DFT results

We ran r²SCAN+U on Nb2CuLaO7Cl in P4/mmm and found that its E_hull is 46 meV atom⁻¹ and its density ρ is 5.05 g/cm³.